non-crystalline Ga-Zn oxide of metal composition Ga:Zn = 1:5, Zn atom (bonded to 4 O; 3.53 Å from the defect) at an O vacancy holding one H (charge +1; as H on metal; the missing O was bonded to 4 Zn; nearest metals Zn at 1.6 Å, Zn at 2.0 Å, Zn at 2.1 Å, Zn at 2.9 Å and Zn at 3.5 Å); HSE06 on r2SCAN geometries (remark: such values missed their lab check; a learned potential made the glass); C_Q(⁶⁷Zn): 14.5 MHz
bare p(2×2)-reconstructed Si(100) with tilted dimers, reaction SiH3(NiPr2) → SiH3* + NiPr2* (dissociative adsorption), computational cell spanning 1.18 nm^2; HSE06-D3(BJ)//r2SCAN+rVV10 (remark: not checked against measurements; the path was followed in a higher electronic state); reaction energy relative to the separated reactants: -2.47 eV